Computed values

crystal, system, functional, remark, Bader charge of the attacked Te [e], Bader charge of the leaving O [e]
amorphous-phase TeO2, "reaction Te-O + HF → Te-F + H-O of one molecule with one Te-O bond, at one 1.84 Å bond picked for a low transition state and for a low product, with the attacked Te bonded to 3 O, and the leaving O to 1 Te, before the molecule comes", r2SCAN+rVV10, a learned potential made the glass, 2.31, -1.15